Simulation summary

Compound, System, Theory, Remark, Spin magnetic moment within the atom-centered spheres of the HF at 139.16 fs into the trajectory [Bohr magnetons], Spin magnetic moment within the atom-centered spheres of the HF at 165.68 fs into the trajectory [Bohr magnetons]
"β-Si3N4(0001) with 6.0 NH2 and 6.0 NH per nm², after adding 1.3 HF per nm²", "recoil ejection of HF from the surface, centre-of-mass kick of 1.511 eV on HF away from the surface along its normal, not covalently bonded, F lying 0.94 Å below the highest atom, 1.50 nm² cell, 0 K, single run", r2SCAN molecular dynamics, "may be off, as the trajectory didn't conserve energy well", 0.00, 0.00